Computed values

Formula  Symmetry  Method  Modulus of rigidity [GPa]  Young's modulus [GPa]
RhCu9Al8  R-3m  DFT-r2SCAN  47  125
SrCa<sub>3</sub>Y<sub>2</sub>Hf<sub>8</sub>Cu<sub>3</sub>Te<sub>6</sub>  I4/mmm, tetragonal  DFT-r2SCAN  33  85
KIr<sub>4</sub>Al<sub>3</sub>As  P4/nmm, tetragonal  r2SCAN+rVV10  52  128
Mg<sub>5</sub>Si<sub>3</sub>  P6<sub>3</sub>/m, hexagonal  DFT-PBEsol  38  96
AlV<sub>3</sub>O<sub>9</sub>  C2/c, monoclinic  DFT-r2SCAN  35  85
CdIn2SnP4  I-4  r2SCAN+rVV10  32  84
Ti<sub>4</sub>Nb<sub>2</sub>CdB<sub>10</sub>S<sub>2</sub>  P-6m2, hexagonal  DFT-r2SCAN  87  215
Sr<sub>5</sub>LaV<sub>2</sub>O<sub>7</sub>N<sub>3</sub>  P2<sub>1</sub>, monoclinic  DFT-r2SCAN  50  122
HgTe7  P3121  r2SCAN+rVV10  15  38
RbBaScMoO<sub>6</sub>  F-43m, cubic  DFT-r2SCAN  94  235
Ho<sub>2</sub>Ni<sub>12</sub>As<sub>7</sub>  P-6, hexagonal  DFT-r2SCAN  53  144
Ba4Bi2RhIrO10  C2  DFT-r2SCAN  39  100
CsNdTe<sub>2</sub>  R-3m, rhombohedral  DFT-r2SCAN  16  40
GaSiTe  P-3m1, trigonal  r2SCAN+D4  22  54
Li<sub>8</sub>PbHg<sub>4</sub>Sn<sub>3</sub>Te<sub>16</sub>  P-4, tetragonal  r2SCAN+rVV10  10  27
SrY<sub>3</sub>Si<sub>4</sub>  Pmmn, orthorhombic  DFT-PBEsol  55  132
LiTl<sub>4</sub>F<sub>5</sub>  I4/m, tetragonal  DFT-r2SCAN  12  31
Pt<sub>2</sub>AuSn<sub>2</sub>Te<sub>2</sub>  P-3m1, trigonal  DFT-r2SCAN  22  57
YSc<sub>2</sub>Cu<sub>6</sub>Al<sub>3</sub>  C2/m, monoclinic  DFT-r2SCAN  59  151
Ni8Zn3Si13  R-3  DFT-r2SCAN  57  154
KTlHg<sub>2</sub>S<sub>4</sub>  I222, orthorhombic  r2SCAN+rVV10  12  32
Ni<sub>6</sub>Ag<sub>3</sub>Cd<sub>2</sub>In<sub>13</sub>  Amm2, orthorhombic  DFT-r2SCAN  37  97
Cs<sub>2</sub>PdSi<sub>5</sub>S<sub>12</sub>  I4/mcm, tetragonal  DFT-r2SCAN  4  11
Fe<sub>5</sub>Pt<sub>4</sub>Ge  P4/m, tetragonal  DFT-r2SCAN  78  208